Simulation summary

Crystal; System; Functional; Ga–As(leaving group) distance [Å]; Modulus of the imaginary frequency ωi [cm-1]
second transition state of Ga-As bond rupture in the wet etching of GaAs by aqueous OH⁻ (cluster model Ga(OH)₂(H₂O)-AsH₂); "6 further explicit waters, etchant at 1 mol/L, hydrolysis; at this point: H transfer"; B3LYP-D4/C-PCM; 4.071; 1135